{"formula": "Sn in +4% strained Si(001) in the presence of H (Δμ = −0.48 eV)", "xc": "r2SCAN", "surface energy σ [J/m2]": 0.797, "chemical potential at which the surface clears [eV]": -1.08, "average surface stress τ_avg [N/m]": 0.370, "distance in chemical potential to a phase boundary [eV]": 0.25, "ΔE_seg [eV]": -0.186}